Crystal & System & Functional & Remark & Result \\
\hline
the gas-phase dissociation BF3(OMe2) → BF2(OMe2) + F & - & B2GP-PLYP-D3(BJ)//ωB97X-D3(BJ) & not checked against measurements & BDE at 0 K 7.36 eV \\
Cl/Si(001)-(2×1) with one subsurface Ge atom under the active site & reaction H(g) + Cl* → HCl(g) (abstraction by a radical) at a surface Si atom, surface supercell of 2.36 nm² & RPBE//r²SCAN+rVV10 & r2SCAN+rVV10 missed its lab check on barriers & surface reaction barrier from the adsorbed reactant, E_act 0.21 eV; ΔE‡ measured from the infinitely separated reactants 0.26 eV; reverse activation energy from the adsorbed products 0.91 eV; overall reaction barrier, maximum energy rise from any state to a subsequent state, including product desorption 0.26 eV \\
amorphous GeS2 & reaction Ge-S + H2O → Ge-OH + H-S of one molecule with one Ge-S bond, at one 2.23 Å bond picked as typical, with the attacked Ge bonded to 4 S, and the leaving S to 2 Ge at an angle of 109° to the bond, in the product & r²SCAN+rVV10 & a learned potential made the glass & q_Bader(attacked Ge) 1.65 e; Bader charge of the leaving sulfur -0.30 e; Bader charge q of the O from the incoming molecule -1.25 e; Bader charge of the transferred hydrogen 0.07 e \\
low-density a-InGaZnO₄ model with ρ = 5.53 g·cm⁻³ & Zn atom (with a share of the trapped electrons; neighbours O at 1.98, 2.05 and 2.07 Å; nearest metal In at 2.57 Å; 2.03 Å from the defect) at an O vacancy (charge 0; the missing O was bonded to 3 In and 1 Zn; nearest metals In at 1.7 Å, Zn at 2.0 Å, In at 2.5 Å, In at 2.9 Å and In at 2.9 Å) & LAK ΔSCF on r²SCAN geometries & not checked against measurements; a learned potential made the glass & XPS chemical shift ΔEb of the Zn 2p level relative to its mean in the defect-free film 0.03 eV \\
polar orthorhombic (Pca21) Hf0.5Zr0.5O2 with Gd on 6.25% of the cation sites and compensating vacancies on 1.56% of the O sites & (111) film at -1% biaxial strain, one quasi-random Hf15Zr15Gd2O63 cell, single domain, axis 1 the long one and 3 along the polarization as counted from fluorite & r²SCAN+rVV10 & not checked against measurements & elastic stiffness C44 88 GPa; elastic stiffness C55 86 GPa; elastic stiffness C66 122 GPa \\
monoclinic HfO₂(010) slab contacted on both sides by TiN(001), with a surplus of 3.7 O atoms nm⁻² & Al on Hf's site (3.3 Å into the monoclinic HfO2(010) from the electrode's outer plane; nearest its centre are Al at 0.0 Å, O at 1.8 Å and O at 1.8 Å) in a stack & PBEsol on r²SCAN geometries & atoms' shifts narrowly missed their lab check; one small model of the interface & initial-state Hf 4f BE with the defect minus that without it, for one atom 3.1 Å from the defect center 0.01 eV; initial-state O 1s BE with the defect minus that without it, for one atom 3.2 Å from the defect center 0.05 eV; initial-state Hf 4f BE with the defect minus that without it, for one atom 3.3 Å from the defect center 0.12 eV; initial-state Ti 2p BE with the defect minus that without it, for one atom 3.3 Å from the defect center -0.14 eV; initial-state Hf 4f BE with the defect minus that without it, for one atom 3.5 Å from the defect center -0.19 eV; initial-state O 1s BE with the defect minus that without it, for one atom 3.5 Å from the defect center -0.01 eV \\
gallium mononitride (GaN) & Nᵢ, charge +2, spin 1/2, about C1 symmetry, nucleus: N with 4 Ga at 1.88 to 1.96 Å, 3.69 Å from the atom with the most spin & HSE06 & - & smallest-magnitude principal value of the ¹⁴N hyperfine tensor 3.88 MHz; intermediate-magnitude principal value of the ¹⁴N hyperfine tensor 3.89 MHz; largest-magnitude principal value of the ¹⁴N hyperfine tensor 8.11 MHz; core-polarization correction to the ¹⁴N Fermi-contact hyperfine coupling -1.26 MHz \\
GaAs(110), with one OH on each top Ga and one H on each top As & etch step *Ga + *OH + HBr(g) → *Ga-Br + H2O(g) (HBr turning OH into H2O), cell area 1.35 nm² & ωB97M-V//r²SCAN+rVV10 & not checked against measurements; the surface is metastable, as it has a lower form & reaction energy from the separated reactants to the separated products -1.00 eV; E(adsorbed products) − E(separated reactants) -1.42 eV; desorption energy of the gaseous reaction product 0.41 eV \\